Crystal	System	Method	Remark	Result
reaction Mo(C6H6)* + O* → Mo(cyclo[CCHCHCHCHCH])* + OH* on Mo(110)	-	harmonic transition-state theory on optB88-vdW//rev-vdW-DF2	the same calculation in rev-vdW-DF2 missed its lab check on barriers	log10(kf/s⁻¹) at 200 °C, per site at unit coverages -3.0; log10(kf/s⁻¹) at 300 °C, per site at unit coverages -0.3; log10(kf/s⁻¹) at 400 °C, per site at unit coverages 1.7; log10(k_rev/s⁻¹) at 300 °C, per site at unit coverages 6.2
the reaction Ru(tmm)(CO)3* → Ru(CO)3* + tmm* on Ru(0001) precovered with 1.9 tmm per nm²	1.59 nm² cell, tmm: trimethylenemethane	harmonic transition-state theory on rev-vdW-DF2	this method missed its lab check on clean surfaces' barriers; DFT didn't follow the whole path; may be too fast, as any rise to the separated fragments isn't counted	decadic logarithm of the forward rate coefficient in s⁻¹ at 200 °C 0.8; decadic logarithm of the forward rate coefficient in s⁻¹ at 300 °C 2.9; decadic logarithm of the forward rate coefficient in s⁻¹ at 400 °C 4.4; log10 of the unblocked reaction probability per gas-surface encounter at 300 °C (no blocking by the layer) 0.0